Computed values

IrGaGe<sub>2</sub> (Cmcm) was studied in DFT-r2SCAN, where its average atomic basin volume of iridium from Bader analysis equals 20.6 Å^3, its average atomic basin volume of gallium from Bader analysis equals 14.1 Å^3 and its average atomic basin volume of germanium from Bader analysis equals 15.7 Å^3.

BaSrZnO3 (Cmcm) was studied in DFT-r2SCAN (remark: elastically unstable), where its C<sub>44</sub> equals -5.6 GPa, its C<sub>55</sub> equals 47.0 GPa and its C<sub>66</sub> equals 29.6 GPa.